transition-state theory on r2SCAN+rVV10 predicts that the reaction Hf(NMe2)4 → Hf(NMe2)3* + NMe2* (Hf(NMe2)4 = tetrakis(dimethylamido)hafnium) at a full inhibitor layer of butyltrihydroxysilane (bound by Si(nBu)(OH)3 → SiC4H11O3* + ½ H2; 5.4 per nm²) on bare W(110) (1.48 nm² cell, gas at 10 Pa) (remark: not checked against measurements; a surface atom is drawn up, over an unknown barrier; from a constrained structure, not a true saddle; its electronic state is in doubt; the final products' energy is unknown; with estimated vibrations) has a log10 of the net rate per site in s⁻¹ at 150 °C, ignoring competing reactions of -153.0, a log10 of the net rate per site in s⁻¹ at 250 °C, ignoring competing reactions of -125.1 and a log10 of the net rate per site in s⁻¹ at 350 °C, ignoring competing reactions of -106.1.
transition-state theory on rev-vdW-DF2//r2SCAN+rVV10 predicts that the reaction Hf(NMe2)4 → C8H23HfN4* + H* (by C-H scission; Hf(NMe2)4 = tetrakis(dimethylamido)hafnium) at a full inhibitor layer of acetylacetone (enol) (bound by Hacac → C5H7O2* + H*; 2.6 per nm²) on bare C54-TiSi2(001) (1.57 nm² cell, gas at 10 Pa) (remark: not checked against measurements; assumes that the H is carried off; other bonds change too; the slab has a lower form; with estimated vibrations) has a log10 of the net rate per site in s⁻¹ at 150 °C, ignoring competing reactions of -20.5, a log10 of the net rate per site in s⁻¹ at 250 °C, ignoring competing reactions of -18.0 and a log10 of the net rate per site in s⁻¹ at 350 °C, ignoring competing reactions of -16.3.
transition-state theory on HSE06-D3(BJ)//r2SCAN+rVV10 predicts that the reaction [C6H6N]* + Ru(tmm)(CO)3 → [C6H6N]Ru(tmm)(CO)2* + CO (Ru(tmm)(CO)3 = tricarbonyl(trimethylenemethane)ruthenium) at a full inhibitor layer of aniline (bound by aniline → C6H6N* + H*; 1.7 per nm²) on clean, unfunctionalized surface of amorphous HfO2 (surface cell area 1.19 nm², p = 10 Pa) (remark: not checked against measurements; an unconfirmed saddle; one patch of a glass that a learned potential made; with estimated vibrations) has a log k (base 10, k in s⁻¹) for the surface reaction from the adsorbed state at 250 °C of -9.0.
r2SCAN+rVV10 gives the reaction [C6H5O3P]H* + MoCl5 → [C6H5O3P]MoCl4* + HCl at a full inhibitor layer of phenylphosphonic acid (bound by PhPO3H2 + OH* → PC6H6O3* + H2O; 3.6 per nm²) on amorphous Al2O3 with 7.2 OH per nm² (1.11 nm² cell) (remark: not checked against measurements; one patch of a glass that a learned potential made; the slab has a lower form) a ΔE‡ relative to the separated reactants of 1.11 eV and an energy barrier with respect to the adsorbed state of 2.06 eV.
transition-state theory on r2SCAN+rVV10 gives the reaction [C7H8N]* + HfCl4 → Cl* + [C7H8N]HfCl3 at a full inhibitor layer of p-toluidine (bound by toluidine → C7H8N* + ½ H2; 4.0 per nm²) on bare Cu(111) (1.48 nm² cell, gas at 10 Pa) (remark: not checked against measurements; from a constrained structure, not a true saddle; the separated products may be too high; the top may be a constrained point on the way into the layer; with estimated vibrations) a log10 of the net rate per site in s⁻¹ at 150 °C, ignoring competing reactions of -6.8, a log10 of the net rate per site in s⁻¹ at 250 °C, ignoring competing reactions of -5.6 and a log10 of the net rate per site in s⁻¹ at 350 °C, ignoring competing reactions of -4.8.
transition-state theory on optB88-vdW//r2SCAN+rVV10 gives the reaction Hf(OiPr)4 → C12H27HfO4* + H* (by C-H scission, on the surface's metal atoms; Hf(OiPr)4 = tetraisopropoxohafnium) on bare TaN(100), cubic phase, distorted (surface cell area 1.54 nm², p = 10 Pa) (remark: r2SCAN+rVV10 missed its lab check on sticking probabilities; a structure isn't fully relaxed; its electronic state is in doubt; the ideal slab's distortion is peculiar to this cell) a log10 of the net rate per site in s⁻¹ at 150 °C, ignoring competing reactions of -0.2, a log10 of the net rate per site in s⁻¹ at 250 °C, ignoring competing reactions of 2.2, a log10 of the net rate per site in s⁻¹ at 350 °C, ignoring competing reactions of 3.6 and a log10 of the net rate per site in s⁻¹ at 450 °C, ignoring competing reactions of 3.9.
optB88-vdW//r2SCAN+rVV10 predicts that the reaction Mo(CO)3(cht·H)* + H2 → MoH(CO)3(cht·H)* + H* (with that H on an atom that held the fragment) on methylated amorphous SiO2 (a model of SiOCH), with 2.8 Si-CH3 and 1.4 OH per nm², carrying the product of O-H* + Mo(cht)(CO)3 → O-Mo(CO)3(cht·H)* (1.45 nm² cell) (remark: not checked against measurements; a higher saddle may lie on the way; one patch of a glass that a learned potential made; the precursor's own reaction is doubtful; the slab may have a lower form) has an energy barrier with respect to the adsorbed state of 1.04 eV and a ΔE‡ relative to the separated reactants of 0.94 eV.
transition-state theory on rev-vdW-DF2//r2SCAN+rVV10 gives the reaction Ru(tmm)(CO)3 → Ru(tmm)(CO)3* (between the inhibitors; Ru(tmm)(CO)3 = tricarbonyl(trimethylenemethane)ruthenium) at a full inhibitor layer of bis(dimethylamino)dimethylsilane (bound by SiMe2(NMe2)2 → SiC6H17N2* + ½ H2; 2.0 per nm²) on Mo (110), bare (surface cell area 1.54 nm², p = 10 Pa) (remark: not checked against measurements; from a constrained structure, not a true saddle; the inhibitors move aside, over an unknown barrier; the top may be a constrained point on the way into the layer; with estimated vibrations) a log10 of the net rate per site in s⁻¹ at 150 °C, ignoring competing reactions of -0.3, a log10 of the net rate per site in s⁻¹ at 250 °C, ignoring competing reactions of -0.7 and a log10 of the net rate per site in s⁻¹ at 350 °C, ignoring competing reactions of -0.9.
optB88-vdW//r2SCAN+rVV10 gives the reaction CHO2* + H2 → HCOOH + H* at a full inhibitor layer of HCOOH (bound by HCOOH → CHO2* + ½ H2; 5.6 per nm²) on bare (100) face of TiN (cell footprint 1.78 nm²) (remark: r2SCAN+rVV10 missed its lab check on layers' densities and losses; a higher saddle may lie on the way) an energy barrier with respect to the adsorbed state of 2.05 eV and a ΔE‡ relative to the separated reactants of 1.94 eV.
rev-vdW-DF2//r2SCAN+rVV10 predicts that the reaction SiMe3(NMe2) → SiMe3* + NMe2* (SiMe3(NMe2) = (dimethylamino)trimethylsilane) on Ta (110), bare (cell footprint 1.23 nm²) (remark: r2SCAN+rVV10 missed its lab check on barriers; a higher saddle may lie on the way; an unconfirmed saddle) has an energy barrier with respect to the adsorbed state of 0.56 eV and a ΔE‡ relative to the separated reactants of -0.38 eV.
transition-state theory on r2SCAN+rVV10 (no better than guessing on published processes) gives the initial uptake of bis(acetylacetonato)dioxomolybdenum with no inhibitor on Si(100)-(2×1), with one H on each dimer atom versus amorphous Si3N4 with 4.3 NH2 and 4.3 NH per nm² (partial pressure of the precursor: 10 Pa) (remark: this method missed its lab check on sticking probabilities; first steps on ideal surfaces, not a film's selectivity; one patch of a glass that a learned potential made; the limits are for a further step that takes 1 s or no time; the slab has a lower form; this approach missed its lab check on selectivity; uptake on Si3N4 may be too low) a lower limit of the log10 uptake rate ratio (H-terminated Si/Si3N4) at 350 °C of -4.4 and an upper-bound log10 relative uptake rate on H-passivated Si with respect to Si3N4 at 350 °C of -2.7.
transition-state theory on HSE06-D3(BJ)//r2SCAN+rVV10 predicts that the reaction Si-H* + GeCl4 → Si-GeCl3* + HCl on H-terminated Si0.5Ge0.5(100)-(2×1) (one H per dimer atom) (surface cell area 1.22 nm², p = 10 Pa) (remark: r2SCAN+rVV10 missed its lab check on sticking probabilities; one random arrangement of the alloy; other bonds change too; with estimated vibrations) has a log10 of the net rate per site in s⁻¹ at 150 °C, ignoring competing reactions of -13.1, a log10 of the net rate per site in s⁻¹ at 250 °C, ignoring competing reactions of -10.5, a log10 of the net rate per site in s⁻¹ at 350 °C, ignoring competing reactions of -8.7 and a log10 of the net rate per site in s⁻¹ at 450 °C, ignoring competing reactions of -7.4.
transition-state theory on optB88-vdW//r2SCAN+rVV10 predicts that the reaction O-H* + MoCl5 → O-MoCl4* + HCl on rutile SnO2(110), hydroxylated (terminal OH: 4.7 nm⁻², bridging OH: 4.7 nm⁻²) (surface cell area 1.29 nm², p = 10 Pa) (remark: r2SCAN+rVV10 missed its lab check on sticking probabilities; includes a surface proton's move; other bonds change too; sensitive to the slab's thickness; the saddle may be that of another motion) has an Arrhenius activation energy E_a with the adsorbed state as initial state, T = 250 °C of 0.69 eV and a log k (base 10, k in s⁻¹) for the surface reaction from the adsorbed state at 250 °C of 6.6.
transition-state theory on optB88-vdW//r2SCAN+rVV10 predicts that MoCl5 adsorbed on a full inhibitor layer of ethanol (bound by EtOH + OH* → C2H5O* + H2O; 4.5 per nm²) on hydroxylated m-ZrO2(-111) surface (4.5 bridging OH/nm²) (cell footprint 1.33 nm²) (remark: not checked against measurements; with estimated vibrations) has an Arrhenius parameter E_a of molecular desorption at 400 °C of 0.63 eV, a decadic logarithm of the molecular desorption rate constant in s⁻¹ at 250 °C of 10.4, a decadic logarithm of the molecular desorption rate constant in s⁻¹ at 400 °C of 11.8 and a decadic logarithm of the molecular desorption rate constant in s⁻¹ at 550 °C of 12.7.
r2SCAN+rVV10 predicts that bis(acetylacetonato)dioxomolybdenum adsorbed on Pt (111), bare (cell footprint 1.67 nm²) has a molecular adsorption energy (negative if bound) of -2.63 eV.
transition-state theory on rev-vdW-DF2//r2SCAN+rVV10 (no better than guessing on published processes) predicts that the initial uptake of dimethylbis(methylcyclopentadienyl)hafnium with no inhibitor on disordered RuO2 layer on Ru(0001), with 3.8 OH per nm² (a model of ruthenium's native oxide) versus amorphous SiO2 with 4.1 OH per nm² (precursor at 10 Pa) (remark: this method missed its lab check on sticking probabilities; first steps on ideal surfaces, not a film's selectivity; one patch of a glass that a learned potential made; the limits are for a further step that takes 1 s or no time; the slab has a lower form; this approach missed its lab check on selectivity; uptake on oxidised Ru may be too high) has a lower bound on log₁₀(r_Ru,ox/r_SiO2) for oxidized Ru at 350 °C of 0.9 and an upper estimate of the log10 relative uptake rate, surface-oxidized Ru versus SiO2, at 350 °C of 2.9.
transition-state theory on optB88-vdW//r2SCAN+rVV10 gives the reaction [C4H9S]* + HfCl4 → Cl* + [C4H9S]HfCl3 at a full inhibitor layer of butanethiol (bound by BuSH + OH* → C4H9S* + H2O; 3.8 per nm²) on disordered RuO2 layer on Ru(0001), with 3.8 OH per nm² (a model of ruthenium's native oxide) (1.57 nm² cell, gas at 10 Pa) (remark: not checked against measurements; from a constrained structure, not a true saddle; its electronic state is in doubt; one patch of a glass that a learned potential made; with estimated vibrations) an Arrhenius activation energy E_a with the adsorbed state as initial state, T = 250 °C of 1.22 eV, a log k (base 10, k in s⁻¹) for the surface reaction from the adsorbed state at 250 °C of 1.4 and a log10 of the reaction probability at 250 °C of -12.0.
r2SCAN+rVV10 gives the reaction N-H* + Rh(acac)3 → N-Rh(acac)2* + Hacac (Rh(acac)3 = tris(acetylacetonato)rhodium) on a-Si3N4 with 4.3 NH2/nm² and 4.3 NH/nm² (cell footprint 2.33 nm²) (remark: this method missed its lab check on barriers; a lower path may exist; its edge-sharing tetrahedra may be unusually reactive; one patch of a glass that a learned potential made; the slab has a lower form) an energy barrier with respect to the adsorbed state of 1.66 eV and a ΔE‡ relative to the separated reactants of 0.56 eV.
r2SCAN+rVV10 predicts that Mo(C6H6)2 adsorbed on native cobalt oxide, modelled as wurtzite CoO(0001) with 5.7 bridging OH/nm² (cell footprint 1.40 nm²) (remark: not checked against measurements; a structure isn't fully relaxed) has a molecular adsorption energy (negative if bound) of -0.82 eV.
transition-state theory on r2SCAN+rVV10 gives the reaction Ru(tmm)(CO)3 → C7H5O3Ru* + H* (by C-H scission; Ru(tmm)(CO)3 = tricarbonyl(trimethylenemethane)ruthenium) at a full inhibitor layer of (dimethylamino)trimethylsilane (bound by SiMe3(NMe2) → SiC5H14N* + ½ H2; 2.0 per nm²) on bare Rh(111) (0.99 nm² cell, gas at 10 Pa) (remark: not checked against measurements; assumes that the H is carried off; r2SCAN+rVV10's magnetism here may be an artefact; with estimated vibrations) a log10 of the net rate per site in s⁻¹ at 150 °C, ignoring competing reactions of -5.1, a log10 of the net rate per site in s⁻¹ at 250 °C, ignoring competing reactions of -4.6 and a log10 of the net rate per site in s⁻¹ at 350 °C, ignoring competing reactions of -4.2.
transition-state theory on r2SCAN+rVV10 gives the reaction O-H* + Ru(EtCp)2 → O-Ru(EtCp)* + EtCpH (Ru(EtCp)2 = bis(ethylcyclopentadienyl)ruthenium) at a full inhibitor layer of (dimethylamino)trimethylsilane (bound by SiMe3(NMe2) + H* → SiC3H9* + C2H7N; 2.7 per nm²), less one molecule per cell, on native oxide of molybdenum, modeled as amorphous MoO3 with 4.1 OH per nm² (surface cell area 1.46 nm², p = 10 Pa) (remark: not checked against measurements; a lower path may exist; from a constrained structure, not a true saddle; one patch of a glass that a learned potential made; with estimated vibrations) an Arrhenius activation energy E_a with the adsorbed state as initial state, T = 250 °C of 2.39 eV, a log10(A / s⁻¹) for the reaction from the adsorbed state at 250 °C of 13.2, a log k (base 10, k in s⁻¹) for the surface reaction from the adsorbed state at 250 °C of -9.8, a log10(k_−1/s⁻¹) for the reverse step at 250 °C of -0.3 and a log10 of the reaction probability at 250 °C of -18.3.
r2SCAN+rVV10 gives the reaction MoCl5 → MoCl4* + Cl* at a full inhibitor layer of aniline (bound by aniline → C6H6N* + H*; 3.6 per nm²) on adsorbate-free (111) surface of CoSi2 whose outermost trilayer is Si-Co-Si (cell footprint 1.10 nm²) (remark: not checked against measurements) a reaction energy to the adsorbed products, relative to the separated reactants of -2.08 eV.
r2SCAN+rVV10 predicts that tricarbonyl(2,3-dimethylbutadiene)ruthenium adsorbed on amorphous InGaZnO4 surface with an OH density of 6.9 nm⁻² (cell footprint 1.16 nm²) (remark: one patch of a glass that a learned potential made; the slab has a lower form) has a Δμ_z of the cell on adsorption, with z along the outward normal and positive meaning positive end outward of -0.12 e Å, an adsorption-energy ZPE correction of 0.02 eV and an entropy change on adsorption (harmonic approximation, 250 °C, 1 bar) of -193 J/(mol K).
transition-state theory on HSE06-D3(BJ)//r2SCAN+rVV10 gives the reaction C6H11O* + H2 → C6H12O + H* at a full inhibitor layer of 3-hexyne (bound by hexyne + H* → C6H11*; 2.7 per nm²) on amorphous WO3 with an OH density of 4.1 nm⁻², as a model of native W oxide (surface cell area 1.46 nm², p = 10 Pa) (remark: r2SCAN+rVV10 missed its lab check on layers' densities and losses; one patch of a glass that a learned potential made; the loss may only thin the layer) a log10 of the net rate per site in s⁻¹ at 150 °C, ignoring competing reactions of -24.4, a log10 of the net rate per site in s⁻¹ at 250 °C, ignoring competing reactions of -19.2, a log10 of the net rate per site in s⁻¹ at 350 °C, ignoring competing reactions of -15.7 and a log10 of the net rate per site in s⁻¹ at 450 °C, ignoring competing reactions of -13.2.